Relaxed structures from a DFT study of interstitial Mn in InAl7N8 (Cm)

They can include metastable forms and reference structures, such as a clean host or a free molecule. Learned potentials proposed many of the starting structures, and made any amorphous part.

A periodic cell (Al28In4MnN32, charge +7, net moment 4 μB), relaxed in DD-RSH-CAM with forces of up to 0.16 eV/Å left:
65
Lattice="-5.0701 6.3149 5.4776 5.0701 6.3149 -5.4776 -5.1002 6.3149 -5.4806" pbc="T T T"
Al 0.036 11.074 -8.173
N -0.781 9.418 -7.51
Al -2.577 15.801 -7.366
N -0.625 12.596 -7.34
Al -2.506 12.651 -7.312
Al -2.793 9.526 -7.075
Al -4.905 15.852 -5.624
In 4.979 6.303 -5.454
N -2.937 6.358 -5.466
Al 0.014 6.356 -5.496
N 1.926 6.401 -5.49
In 0.033 9.475 -5.503
N 2.107 9.454 -5.472
Al -0.161 12.482 -5.538
In -5.02 12.573 -5.495
N -3.035 15.798 -5.457
Al -5.158 9.493 -5.376
N -2.91 12.633 -5.446
N -3.226 9.492 -5.324
Al 2.549 7.925 -4.492
N -0.711 11.072 -4.46
Al -2.455 14.197 -4.533
N -0.733 7.757 -4.426
N -5.717 7.982 -4.426
Al -2.643 7.957 -4.409
N -5.769 10.988 -4.434
Al -2.572 11.046 -4.432
N -5.483 14.431 -4.399
N -5.819 17.12 -4.446
N -3.168 4.708 -2.709
N 1.934 4.705 -2.729
Al -0.022 4.783 -2.683
Al -5.077 7.899 -2.674
Al 0.016 7.879 -2.668
N 1.907 7.877 -2.715
Al -5.063 11.022 -2.718
Al 0.028 11.053 -2.743
N -3.044 14.222 -2.724
N -3.18 7.912 -2.621
N -3.158 11.023 -2.626
Al -4.895 14.117 -2.577
N -5.775 9.475 -1.985
N -0.699 6.338 -1.912
Al -7.531 12.625 -1.897
N -0.632 12.617 -1.943
Al -2.456 3.179 -1.805
N -0.533 3.187 -1.776
Al -2.597 6.307 -1.801
Al -2.456 9.453 -1.775
N -0.547 9.481 -1.823
N -5.637 12.62 -1.8
Al -2.541 12.61 -1.835
In -5.2 9.605 -0.054
N -3.274 6.176 -0.032
N -2.931 9.421 0.17
Al -3.479 7.716 0.865
Al -2.704 11.229 0.914
Al -2.543 4.739 0.959
N -5.483 7.774 0.995
Al -7.617 11.043 1.008
N -5.738 11.286 1.039
Mn -1.68 9.244 1.747
N -3.06 7.967 2.708
N -3.152 4.777 2.76
Al -5.142 7.92 2.849

A periodic cell (Al28In4MnN32, charge +3, net moment 2 μB), relaxed in DD-RSH-CAM with forces of up to 0.13 eV/Å left:
65
Lattice="-5.0701 6.3149 5.4776 5.0701 6.3149 -5.4776 -5.1002 6.3149 -5.4806" pbc="T T T"
Al -0.108 11.219 -8.097
N -0.581 9.46 -7.557
Al -2.56 9.46 -7.323
Al -2.513 12.671 -7.284
Al -2.617 15.774 -7.265
N -0.597 12.714 -7.24
N 1.98 6.32 -5.468
N -3.097 9.46 -5.483
In 0.054 9.46 -5.506
N 2.148 9.46 -5.472
In -5.036 12.627 -5.499
N -2.941 12.624 -5.473
Al 0.039 6.301 -5.422
Al -5.068 9.46 -5.442
N -3.013 15.774 -5.301
Al -2.503 7.878 -4.565
Al -2.503 11.041 -4.565
N -0.626 7.772 -4.514
Al 2.585 7.905 -4.513
N -5.711 7.978 -4.482
N -5.712 10.943 -4.482
N -0.626 11.148 -4.514
Al -2.366 14.113 -4.545
N -5.676 14.345 -4.438
N -5.681 17.209 -4.437
Mn -4.267 15.775 -3.852
N -3.217 4.644 -2.783
N -3.188 7.867 -2.763
Al -0.001 7.858 -2.766
N -3.188 11.052 -2.763
Al -0.001 11.062 -2.766
N -3.216 14.272 -2.781
Al 0.054 4.741 -2.692
N 1.979 4.757 -2.692
Al -5.094 7.928 -2.743
N 1.91 7.886 -2.702
Al -5.094 10.992 -2.743
Al -5.176 14.016 -2.619
N -0.693 6.301 -1.967
Al -2.572 9.46 -2.004
N -0.692 12.618 -1.967
N -5.774 9.46 -1.933
N -0.66 9.46 -1.949
Al -2.416 3.143 -1.776
N -0.524 3.145 -1.816
Al -2.571 6.313 -1.844
N -5.667 12.521 -1.762
Al -7.583 12.564 -1.807
Al -2.569 12.606 -1.844
Al -0.818 9.462 -0.145
N -3.089 6.285 0.01
In -4.99 9.459 -0.016
N -2.777 9.46 -0.032
In -10.106 12.609 -0.02
N -8.011 12.61 0.004
Al -5.031 6.304 0.056
Al -7.436 11.12 0.931
Al -2.485 4.7 0.965
N -5.59 7.776 1.029
Al -2.542 7.814 0.993
N -5.589 11.144 1.029
Al -2.543 11.107 0.994
N -3.159 4.719 2.777
N -3.09 7.848 2.785
Al -5.015 7.864 2.785

A periodic cell (Al28In4MnN32, charge +3, net moment 4 μB), relaxed in DD-RSH-CAM with forces of up to 0.15 eV/Å left:
65
Lattice="-5.0701 6.3149 5.4776 5.0701 6.3149 -5.4776 -5.1002 6.3149 -5.4806" pbc="T T T"
Al -0.122 11.209 -8.107
N -0.58 9.46 -7.549
Al -2.565 9.46 -7.322
Al -2.514 12.668 -7.282
Al -2.603 15.775 -7.291
N -0.6 12.709 -7.243
N 1.973 6.334 -5.471
N -3.099 9.46 -5.481
In 0.051 9.46 -5.502
N 2.146 9.46 -5.473
In -5.04 12.632 -5.498
N -2.94 12.626 -5.47
Al 0.046 6.317 -5.429
Al -5.068 9.46 -5.437
N -2.914 15.774 -5.305
Al -2.506 7.88 -4.566
Al -2.506 11.039 -4.565
N -0.631 7.775 -4.508
Al 2.583 7.908 -4.514
N -5.713 7.978 -4.484
N -5.713 10.944 -4.485
N -0.631 11.145 -4.507
Al -2.323 14.083 -4.529
N -5.727 14.326 -4.448
N -5.735 17.23 -4.448
Mn -4.194 15.775 -3.9
N -3.197 4.676 -2.776
N -3.19 7.866 -2.764
Al -0.006 7.861 -2.757
N -3.189 11.053 -2.764
Al -0.005 11.059 -2.757
N -3.194 14.239 -2.771
Al 0.058 4.745 -2.686
N 1.974 4.757 -2.684
Al -5.093 7.922 -2.747
N 1.909 7.885 -2.701
Al -5.093 10.998 -2.747
Al -5.187 14.025 -2.627
N -0.691 6.302 -1.967
Al -2.586 9.459 -2.012
N -0.69 12.617 -1.967
N -5.768 9.46 -1.943
N -0.67 9.46 -1.935
Al -2.405 3.143 -1.769
N -0.52 3.145 -1.814
Al -2.569 6.312 -1.843
N -5.67 12.526 -1.766
Al -7.584 12.567 -1.805
Al -2.568 12.607 -1.842
Al -0.902 9.463 -0.131
Al -5.024 6.288 0.049
N -3.095 6.272 0.007
In -5.008 9.46 -0.018
N -2.812 9.46 -0.028
In -10.11 12.604 -0.02
N -8.01 12.609 0.007
Al -7.393 11.15 0.946
Al -2.486 4.697 0.963
N -5.558 7.763 1.029
Al -2.567 7.794 0.995
Al -2.569 11.127 0.995
N -5.558 11.157 1.028
N -3.161 4.72 2.777
N -3.095 7.847 2.793
Al -5.011 7.86 2.791

A periodic cell (Al28In4MnN32, charge -1, net moment 4 μB), relaxed in DD-RSH-CAM:
65
Lattice="-5.0701 6.3149 5.4776 5.0701 6.3149 -5.4776 -5.1002 6.3149 -5.4806" pbc="T T T"
Al -0.006 11.064 -8.305
N -0.547 9.444 -7.581
Al -2.374 9.444 -7.51
Al 2.467 9.444 -7.383
Al -2.516 12.585 -7.283
N -0.603 12.568 -7.271
Al -2.652 15.759 -7.253
In -5.044 6.58 -5.531
N -2.601 9.444 -5.516
In -0.125 9.444 -5.535
In -5.045 12.311 -5.531
Al -5.12 15.759 -5.455
N 2.124 9.444 -5.426
N -2.907 12.612 -5.449
Al -0.08 12.63 -5.447
N -3.17 15.759 -5.422
N -5.69 14.195 -4.578
N -5.69 17.323 -4.578
Al -2.465 7.848 -4.538
Al -2.463 11.04 -4.538
Al -2.543 14.182 -4.527
N -0.544 7.737 -4.434
Al 2.227 7.711 -4.405
N -0.543 11.15 -4.434
N -6.127 7.814 -4.199
N -6.124 11.072 -4.202
N 1.971 4.736 -2.798
N -3.235 7.89 -2.76
N -3.235 10.997 -2.76
Al -5.077 14.139 -2.828
N -3.203 4.719 -2.739
Al -0.032 4.771 -2.721
Al -5.163 7.867 -2.657
Al -5.163 11.021 -2.657
N -3.204 14.168 -2.739
N 1.785 7.835 -2.578
Al -0.084 7.853 -2.642
Al -0.083 11.035 -2.642
N -0.746 3.129 -2.006
N -0.799 6.306 -1.964
N -0.799 12.581 -1.964
N -5.817 9.444 -1.885
Al -2.55 9.444 -1.856
Al -2.65 6.297 -1.846
N -0.651 9.444 -1.812
Al -7.586 12.618 -1.806
N -5.674 12.635 -1.794
Al -2.65 12.591 -1.846
Mn 0.743 3.128 -0.813
N -3.234 6.339 -0.018
N -2.936 9.444 -0.019
N -3.236 12.549 -0.018
N -7.975 12.59 0.029
Al -5.151 12.572 0.03
In -5.039 9.444 0.058
Al -1.071 3.127 0.484
Al -2.465 7.844 0.874
Al -2.464 11.044 0.873
N -5.738 7.759 1.014
Al -7.613 11.021 0.95
N -5.738 11.128 1.014
Al -2.841 4.861 1.072
N -3.099 7.838 2.681
Al -5.103 7.802 2.758
N -3.285 4.738 2.899

A periodic cell (Al28In4MnN32, charge -1, net moment 2 μB), relaxed in DD-RSH-CAM with forces of up to 0.15 eV/Å left:
65
Lattice="-5.0701 6.3149 5.4776 5.0701 6.3149 -5.4776 -5.1002 6.3149 -5.4806" pbc="T T T"
Al 0.002 11.068 -8.308
N -0.522 9.444 -7.586
Al -2.339 9.444 -7.521
Al 2.475 9.444 -7.393
Al -2.519 12.586 -7.279
N -0.603 12.563 -7.27
Al -2.653 15.759 -7.25
N -2.587 9.444 -5.531
In -0.111 9.444 -5.536
N -2.912 6.282 -5.449
N 2.143 9.444 -5.437
N -2.912 12.605 -5.449
Al -0.079 12.618 -5.45
N -3.177 15.759 -5.419
N -5.701 14.191 -4.573
N -5.701 17.326 -4.573
Al -2.461 7.852 -4.536
Al -2.461 11.035 -4.536
Al -2.55 14.176 -4.534
N -0.542 7.743 -4.43
Al 2.239 7.723 -4.401
N -0.543 11.145 -4.429
N -6.128 7.821 -4.178
N -6.128 11.066 -4.178
N 1.954 4.727 -2.776
N -3.235 7.895 -2.755
N -3.235 10.993 -2.755
Al -5.069 14.134 -2.83
N -3.198 4.725 -2.742
Al -0.057 4.78 -2.742
N -3.198 14.163 -2.742
N 1.784 7.836 -2.576
Al -5.163 7.87 -2.647
Al -0.084 7.856 -2.637
Al -5.163 11.018 -2.646
Al -0.085 11.032 -2.637
N -0.741 3.129 -2.066
N -0.804 6.31 -1.967
N -0.804 12.578 -1.967
N -5.818 9.444 -1.871
Al -2.652 6.301 -1.843
Al -2.551 9.444 -1.847
N -0.654 9.444 -1.806
Al -7.589 12.617 -1.802
N -5.673 12.639 -1.792
Al -2.652 12.586 -1.843
Mn 0.78 3.129 -0.863
In 0.042 0.279 -0.045
In 0.042 5.978 -0.045
N -3.234 6.333 -0.01
N -2.943 9.444 -0.006
Al -0.029 9.444 0.032
Al -5.149 12.585 0.028
N -3.234 12.554 -0.009
In -5.045 9.444 0.067
Al -1.025 3.129 0.466
Al -2.476 7.842 0.886
Al -7.62 11.027 0.944
Al -2.476 11.046 0.886
N -5.747 7.749 0.995
N -5.747 11.139 0.995
Al -2.831 4.85 1.076
Al -5.127 7.793 2.735
N -3.117 7.846 2.702
N -3.287 4.737 2.902

A periodic cell (Al28In4MnN32, charge -2, net moment 1 μB), relaxed in DD-RSH-CAM with forces of up to 0.14 eV/Å left:
65
Lattice="-5.0701 6.3149 5.4776 5.0701 6.3149 -5.4776 -5.1002 6.3149 -5.4806" pbc="T T T"
Al -0.019 11.066 -8.319
N -0.563 9.444 -7.597
Al -2.404 9.446 -7.531
Al 2.472 9.444 -7.368
Al -2.517 12.582 -7.29
N -0.6 12.567 -7.262
Al -2.652 15.759 -7.247
In -0.135 9.444 -5.554
N -2.603 9.442 -5.532
Al -5.108 15.759 -5.463
N 2.121 9.444 -5.412
N -2.882 12.618 -5.445
Al -0.086 12.632 -5.436
N -3.157 15.758 -5.415
N -5.667 14.184 -4.605
N -5.666 17.333 -4.605
Al -2.471 7.851 -4.546
Al -2.472 11.035 -4.546
Al -2.53 14.182 -4.515
N -0.546 7.746 -4.436
Al 2.214 7.718 -4.402
N -0.546 11.142 -4.436
N -6.16 7.788 -4.163
N -6.161 11.101 -4.162
N 2.018 4.755 -2.847
N -3.245 7.892 -2.764
N -3.245 10.995 -2.764
Al -5.09 14.138 -2.841
N -3.218 4.713 -2.739
Al -0.003 4.755 -2.672
N -3.219 14.175 -2.739
N 1.771 7.84 -2.567
Al -5.17 7.865 -2.649
Al -0.094 7.851 -2.641
Al -5.171 11.024 -2.649
Al -0.095 11.036 -2.641
N -0.763 3.128 -2.005
N -0.825 6.316 -1.978
N -0.825 12.571 -1.978
Al -2.664 6.291 -1.855
N -5.814 9.444 -1.867
Al -2.556 9.444 -1.865
Al -2.664 12.597 -1.856
N -0.659 9.443 -1.817
Al -7.587 12.622 -1.811
N -5.67 12.637 -1.784
Mn 0.732 3.124 -0.794
In 0.063 0.319 -0.072
In 0.063 5.938 -0.072
N -3.242 6.334 -0.029
N -2.925 9.444 -0.031
N -7.951 12.583 0.033
Al -5.155 12.57 0.042
N -3.242 12.555 -0.03
In -5.027 9.444 0.083
Al -1.028 3.13 0.53
Al -2.439 7.831 0.847
Al -2.438 11.058 0.846
N -5.724 7.759 1.038
Al -7.6 11.02 0.963
N -5.723 11.128 1.039
Al -2.857 4.856 1.076
N -3.054 7.821 2.634
Al -5.076 7.817 2.804
N -3.3 4.734 2.911

A periodic cell (Al28In4MnN32, charge -2, net moment 3 μB), relaxed in DD-RSH-CAM:
65
Lattice="-5.0701 6.3149 5.4776 5.0701 6.3149 -5.4776 -5.1002 6.3149 -5.4806" pbc="T T T"
Al -0.004 11.074 -8.332
N -0.539 9.444 -7.607
Al -2.364 9.444 -7.529
Al 2.477 9.444 -7.388
Al -2.513 12.588 -7.281
N -0.597 12.558 -7.268
Al -2.651 15.759 -7.243
In -5.019 6.709 -5.564
In -0.125 9.444 -5.555
In -5.019 12.179 -5.564
N -2.582 9.444 -5.543
Al -5.118 15.759 -5.455
N 2.119 9.444 -5.438
N -2.849 12.633 -5.447
Al -0.096 12.625 -5.441
N -3.164 15.759 -5.414
Al -2.472 7.846 -4.553
Al -2.472 11.042 -4.553
N -5.669 14.166 -4.606
N -5.669 17.352 -4.606
Al -2.528 14.185 -4.521
Al 2.204 7.723 -4.393
N -0.54 7.753 -4.433
N -0.539 11.135 -4.433
N -6.178 7.817 -4.136
N -6.177 11.071 -4.136
Al -5.074 14.129 -2.854
N 1.99 4.736 -2.809
N -3.249 7.898 -2.764
N -3.248 10.99 -2.764
N -3.208 4.717 -2.74
Al -0.038 4.781 -2.702
N -3.208 14.171 -2.74
N 1.762 7.837 -2.559
Al -5.174 7.866 -2.638
Al -0.1 7.856 -2.633
Al -5.174 11.022 -2.639
Al -0.1 11.032 -2.632
N -0.747 3.129 -2.066
N -0.835 6.323 -1.981
N -0.835 12.564 -1.981
Al -2.556 9.444 -1.856
Al -2.667 6.298 -1.849
N -5.811 9.444 -1.848
N -0.664 9.444 -1.811
Al -7.583 12.615 -1.804
N -5.667 12.645 -1.791
Al -2.667 12.59 -1.849
Mn 0.739 3.128 -0.824
N -3.247 6.331 -0.016
N -2.918 9.444 -0.015
N -7.918 12.569 0.031
Al -5.166 12.578 0.037
N -3.247 12.557 -0.016
In -5.017 9.444 0.09
Al -1.059 3.129 0.522
Al -2.441 7.826 0.861
Al -2.441 11.062 0.86
N -5.721 7.757 1.025
Al -7.598 11.018 0.956
N -5.721 11.131 1.025
Al -2.866 4.85 1.084
N -3.08 7.838 2.669
Al -5.108 7.791 2.776
N -3.307 4.736 2.919

A periodic cell (Al28In4MnN32, charge +1, net moment 4 μB), relaxed in DD-RSH-CAM:
65
Lattice="-5.0701 6.3149 5.4776 5.0701 6.3149 -5.4776 -5.1002 6.3149 -5.4806" pbc="T T T"
Al -0.13 11.155 -8.101
N -0.708 9.472 -7.417
Al -2.607 9.472 -7.281
Al -2.529 12.658 -7.281
Al -2.589 15.787 -7.324
N -0.61 12.698 -7.244
In -5.066 6.312 -5.469
N -2.964 6.33 -5.458
In 0.036 9.472 -5.465
In -5.066 12.633 -5.469
N -2.964 12.615 -5.458
N -3.12 15.787 -5.514
Al 0.01 6.303 -5.412
N 1.953 6.304 -5.429
Al -5.071 9.472 -5.402
N -3.133 9.472 -5.431
N 2.138 9.472 -5.415
N -0.642 7.777 -4.48
Al -2.518 7.896 -4.515
Al 2.572 7.885 -4.502
N -5.723 7.996 -4.455
N -5.723 10.949 -4.456
Al -2.518 11.048 -4.515
N -0.642 11.168 -4.48
Al -2.464 14.149 -4.546
N -5.724 14.334 -4.451
N -5.724 17.24 -4.451
Mn -4.05 15.787 -3.622
Al 0.023 4.76 -2.699
N 1.941 4.76 -2.69
Al -5.08 7.93 -2.718
N -3.171 7.903 -2.71
Al 0.004 7.861 -2.748
N 1.911 7.878 -2.713
Al -5.08 11.015 -2.718
N -3.171 11.041 -2.71
Al 0.004 11.083 -2.748
N -3.135 4.754 -2.649
Al -5.2 14.104 -2.624
N -3.135 14.19 -2.65
N -0.677 6.322 -1.942
N -5.769 9.472 -1.947
Al -2.521 9.472 -1.856
N -0.609 9.472 -1.91
N -0.677 12.622 -1.942
N -0.511 3.157 -1.78
Al -2.562 6.337 -1.798
Al -7.599 12.601 -1.804
N -5.68 12.561 -1.767
Al -2.562 12.607 -1.798
Al -2.386 3.157 -1.702
Al -0.176 9.472 -0.13
N -3.117 6.326 0.049
In -5.036 9.472 -0.003
N -2.912 9.472 0.001
Al -5.06 6.326 0.066
Al -7.534 11.11 0.932
Al -2.498 4.745 0.976
N -5.681 7.792 1.033
Al -2.516 7.899 0.974
Al -2.516 11.046 0.974
N -5.681 11.152 1.033
N -3.159 4.751 2.765
Al -5.047 7.87 2.779
N -3.129 7.869 2.788

A periodic cell (Al28In4MnN32, charge +4, atomic moments summing to 2.9 μB), relaxed in HSE06:
65
Lattice="-5.0701 6.3149 5.4776 5.0701 6.3149 -5.4776 -5.1002 6.3149 -5.4806" pbc="T T T"
In -0.019 12.596 -10.925
Al -0.033 11.018 -8.187
N -0.723 9.467 -7.39
Al -2.615 9.441 -7.289
N -0.56 12.619 -7.265
Al -2.574 15.762 -7.277
Al -2.472 12.589 -7.246
N -2.994 6.301 -5.468
N -3.282 9.32 -5.506
N -3.205 15.859 -5.47
Al -0.085 6.306 -5.351
In -0.028 9.475 -5.449
N 2.121 9.471 -5.423
Al -5.152 15.824 -5.421
N 1.853 6.302 -5.309
N -2.95 12.562 -5.305
Al -3.439 10.854 -4.583
Al -2.725 14.38 -4.552
Al -2.56 7.868 -4.506
N -5.499 10.911 -4.471
N -0.682 7.81 -4.427
N -5.809 7.937 -4.449
Al 2.498 7.877 -4.426
N -0.453 11.26 -4.386
N -5.708 14.35 -4.417
N -5.786 17.262 -4.446
Mn -1.686 12.398 -3.733
N -3.196 4.705 -2.702
Al -0.004 4.726 -2.697
Al -5.088 7.892 -2.722
N -3.182 7.921 -2.705
Al 0.004 7.865 -2.7
N -3.113 11.099 -2.73
Al -5.108 14.222 -2.671
N -3.156 14.169 -2.7
N 1.902 4.733 -2.632
N 1.914 7.848 -2.61
Al -5.161 11.045 -2.609
Al 0.166 10.968 -2.622
N -0.696 6.295 -1.979
N -0.787 12.576 -2.016
Al -2.577 6.309 -1.867
N -5.762 9.444 -1.917
N -0.622 3.119 -1.837
Al -2.52 3.169 -1.806
Al -2.464 9.447 -1.811
N -0.556 9.458 -1.786
Al -7.555 12.638 -1.793
N -5.631 12.636 -1.756
Al -2.766 12.658 -1.585
Al -4.893 6.318 -0.065
Al -0.141 3.002 -0.028
N -3.006 6.317 0.028
In -0.098 6.412 -0.045
In -5.07 9.448 0.032
N -2.976 9.465 0.027
Al -2.453 4.719 0.967
Al -2.49 7.916 0.981
Al -2.555 11.03 1.037
Al -7.624 11.067 0.98
N -5.751 11.105 1.047
N -5.836 7.646 1.053
N -3.037 4.739 2.782
Al -5.039 7.9 2.795
N -3.164 7.85 2.761

A periodic cell (Al28In4MnN32, charge +3, atomic moments summing to 3.8 μB), relaxed in HSE06:
65
Lattice="-5.0701 6.3149 5.4776 5.0701 6.3149 -5.4776 -5.1002 6.3149 -5.4806" pbc="T T T"
Al -0.118 11.208 -8.109
N -0.584 9.46 -7.548
Al -2.562 9.46 -7.321
Al -2.514 12.67 -7.285
Al -2.608 15.775 -7.285
N -0.599 12.71 -7.242
N 1.97 6.33 -5.47
N -3.102 9.46 -5.483
In 0.054 9.46 -5.504
N 2.147 9.46 -5.471
In -5.04 12.628 -5.499
N -2.943 12.624 -5.472
Al 0.043 6.314 -5.429
Al -5.066 9.46 -5.44
N -2.944 15.775 -5.307
Al -2.509 7.883 -4.564
Al -2.509 11.036 -4.564
N -0.632 7.777 -4.512
Al 2.583 7.903 -4.515
N -5.713 7.977 -4.485
N -5.713 10.943 -4.485
N -0.632 11.143 -4.512
Al -2.335 14.085 -4.53
N -5.726 14.319 -4.449
N -5.726 17.23 -4.449
Mn -4.186 15.775 -3.892
N -3.193 4.68 -2.767
N -3.19 7.867 -2.763
Al -0.003 7.862 -2.761
N -3.19 11.053 -2.763
Al -0.003 11.058 -2.761
N -3.194 14.24 -2.767
Al 0.06 4.745 -2.684
N 1.976 4.758 -2.684
Al -5.094 7.922 -2.745
N 1.91 7.887 -2.703
Al -5.094 10.997 -2.745
Al -5.188 14.027 -2.631
N -0.689 6.304 -1.966
Al -2.581 9.46 -2.008
N -0.689 12.615 -1.966
N -5.773 9.46 -1.937
N -0.661 9.46 -1.939
Al -2.406 3.145 -1.77
N -0.519 3.145 -1.815
Al -2.567 6.317 -1.838
N -5.669 12.525 -1.765
Al -7.584 12.565 -1.808
Al -2.567 12.602 -1.838
Al -0.873 9.46 -0.132
Al -5.027 6.291 0.048
N -3.1 6.275 0.007
In -4.999 9.46 -0.019
N -2.806 9.46 -0.031
In -10.11 12.606 -0.022
N -8.013 12.611 0.006
Al -7.405 11.149 0.948
Al -2.487 4.702 0.962
N -5.565 7.769 1.029
Al -2.568 7.798 0.994
Al -2.568 11.122 0.994
N -5.565 11.15 1.03
N -3.16 4.718 2.775
N -3.094 7.847 2.794
Al -5.011 7.86 2.794

A periodic cell (Al28In4MnN32, charge +2, atomic moments summing to 4.6 μB), relaxed in HSE06 with forces of up to 0.17 eV/Å left:
65
Lattice="-5.0701 6.3149 5.4776 5.0701 6.3149 -5.4776 -5.1002 6.3149 -5.4806" pbc="T T T"
Al -0.114 11.123 -8.099
N -0.682 9.46 -7.434
Al -2.583 9.46 -7.283
Al -2.503 12.665 -7.288
N -0.587 12.678 -7.254
N 1.966 6.333 -5.47
N -3.135 9.46 -5.453
In 0.047 9.46 -5.467
N 2.147 9.46 -5.48
N -2.932 12.626 -5.469
In -5.039 12.659 -5.479
Al 0.048 6.335 -5.436
Al -5.082 9.46 -5.433
N -2.707 15.775 -5.432
Al -2.513 7.882 -4.554
Al -2.513 11.037 -4.554
Al -2.296 14.101 -4.551
N -0.639 7.773 -4.483
Al 2.582 7.899 -4.525
N -5.717 7.964 -4.496
N -5.717 10.955 -4.496
N -0.638 11.147 -4.483
N -5.78 14.322 -4.43
N -5.781 17.228 -4.429
Mn -4.126 15.775 -4.094
N -3.182 4.683 -2.772
N -3.184 7.849 -2.761
Al -5.079 7.894 -2.762
Al -5.078 11.026 -2.762
N -3.184 11.071 -2.761
N -3.182 14.237 -2.773
Al 0.052 4.751 -2.666
N 1.953 4.758 -2.661
Al -0.002 7.866 -2.738
N 1.92 7.886 -2.715
Al -0.002 11.054 -2.737
Al -5.184 14.112 -2.622
N -5.704 9.46 -2.002
Al -2.616 9.46 -2.012
N -0.687 6.31 -1.945
N -0.687 9.46 -1.915
N -0.688 12.609 -1.945
Al -2.433 3.145 -1.8
N -0.534 3.145 -1.812
Al -2.57 6.297 -1.839
Al -7.607 9.46 -1.837
Al -7.574 12.57 -1.811
N -5.657 12.557 -1.777
Al -2.571 12.623 -1.84
Al -0.947 9.46 -0.107
Al -5.021 6.269 0.041
N -3.103 6.271 0.008
In -5.069 9.46 -0.037
N -2.854 9.46 -0.036
In -10.111 12.576 -0.001
N -8.004 12.608 0.009
Al -7.366 11.134 0.928
Al -2.488 4.705 0.953
N -5.525 7.745 1.036
Al -2.607 7.8 1.009
Al -2.608 11.121 1.01
N -5.526 11.175 1.037
N -3.151 4.719 2.764
N -3.118 7.847 2.816
Al -5.018 7.854 2.811

A periodic cell (Al28In4MnN32, charge +1), relaxed in HSE06:
65
Lattice="-5.0701 6.3149 5.4776 5.0701 6.3149 -5.4776 -5.1002 6.3149 -5.4806" pbc="T T T"
Al -0.081 11.21 -8.084
N -0.641 9.472 -7.461
Al -2.57 9.473 -7.297
Al -2.526 12.662 -7.276
Al -2.599 15.787 -7.297
N -0.61 12.724 -7.226
In -5.058 6.313 -5.469
N -2.961 6.315 -5.453
In 0.042 9.472 -5.472
In -5.058 12.632 -5.469
N -2.961 12.63 -5.453
N -3.158 15.787 -5.464
Al 0.008 6.283 -5.398
N 1.966 6.3 -5.43
Al -5.079 9.472 -5.426
N -3.118 9.472 -5.449
N 2.14 9.472 -5.446
N -0.637 7.775 -4.487
Al -2.517 7.89 -4.522
Al 2.572 7.894 -4.508
N -5.72 7.999 -4.457
N -5.72 10.946 -4.457
Al -2.517 11.054 -4.522
N -0.637 11.17 -4.487
Al -2.498 14.184 -4.519
N -5.672 14.345 -4.431
N -5.672 17.229 -4.431
Mn -4.278 15.787 -3.624
Al 0.004 7.86 -2.75
Al 0.004 11.084 -2.75
N -3.176 4.741 -2.678
Al 0.023 4.749 -2.694
N 1.953 4.758 -2.693
Al -5.079 7.941 -2.715
N -3.169 7.906 -2.713
N 1.912 7.884 -2.707
Al -5.079 11.003 -2.715
N -3.169 11.039 -2.713
N -3.176 14.203 -2.678
Al -5.151 14.049 -2.606
N -0.684 6.318 -1.943
N -5.78 9.472 -1.932
Al -2.511 9.472 -1.851
N -0.602 9.472 -1.911
N -0.684 12.627 -1.943
Al -2.449 3.157 -1.776
N -0.54 3.157 -1.791
Al -2.571 6.327 -1.811
Al -7.596 12.597 -1.799
Al -2.571 12.618 -1.811
N -5.68 12.535 -1.748
Al -0.099 9.472 -0.146
N -3.104 6.33 0.047
In -5.026 9.472 0.008
N -2.9 9.472 0.009
Al -5.062 6.346 0.079
Al -2.499 4.735 0.971
N -5.699 7.806 1.046
Al -2.484 7.903 0.978
Al -2.484 11.042 0.978
Al -7.568 11.076 0.959
N -5.699 11.139 1.046
N -3.159 4.746 2.771
Al -5.047 7.881 2.783
N -3.117 7.872 2.785

A periodic cell (Al28In4MnN32, atomic moments summing to 2.9 μB), relaxed in HSE06:
65
Lattice="-5.0701 6.3149 5.4776 5.0701 6.3149 -5.4776 -5.1002 6.3149 -5.4806" pbc="T T T"
Al -0.005 11.061 -8.276
Al -2.36 9.444 -7.503
N -0.532 9.444 -7.543
Al 2.453 9.444 -7.385
Al -2.526 12.582 -7.286
N -0.613 12.572 -7.271
Al -2.647 15.759 -7.265
N -2.974 6.306 -5.456
In -5.084 6.455 -5.491
N -2.623 9.444 -5.499
In -0.109 9.444 -5.502
In -5.084 12.433 -5.49
N -2.974 12.583 -5.456
Al -0.064 12.625 -5.454
N 2.14 9.444 -5.427
N -3.183 15.759 -5.431
Al -2.465 7.854 -4.521
Al -2.465 11.034 -4.522
N -5.726 14.234 -4.537
Al -2.566 14.175 -4.538
N -5.726 17.283 -4.537
N -0.557 7.727 -4.428
Al 2.274 7.718 -4.418
N -0.557 11.161 -4.428
N -6.053 7.818 -4.261
N -6.054 11.069 -4.261
N 1.941 4.728 -2.774
Al -0.045 4.759 -2.751
Al -5.076 14.141 -2.798
N -3.199 4.725 -2.74
Al -5.148 7.866 -2.669
N -3.221 7.885 -2.749
Al -5.148 11.021 -2.669
N -3.221 11.002 -2.749
N -3.199 14.162 -2.74
Al -0.065 7.85 -2.646
N 1.812 7.836 -2.599
Al -0.065 11.038 -2.646
N -0.745 3.129 -1.977
N -0.761 6.284 -1.94
N -5.819 9.444 -1.916
N -0.761 12.604 -1.94
Al -2.634 6.296 -1.84
Al -2.547 9.444 -1.849
N -0.642 9.444 -1.806
Al -7.596 12.62 -1.81
N -5.683 12.63 -1.793
Al -2.634 12.592 -1.84
Mn 0.781 3.13 -0.853
N -3.221 6.337 -0.014
In -5.067 9.444 0.031
N -2.964 9.444 -0.014
Al -0.03 9.444 0.031
Al -5.134 12.577 0.024
N -3.221 12.551 -0.014
Al -1.027 3.129 0.406
Al -2.501 7.858 0.892
Al -7.636 11.028 0.939
Al -2.501 11.03 0.892
N -5.763 7.754 0.992
N -5.763 11.133 0.992
Al -2.797 4.855 1.059
Al -5.115 7.814 2.726
N -3.129 7.845 2.703
N -3.259 4.737 2.878
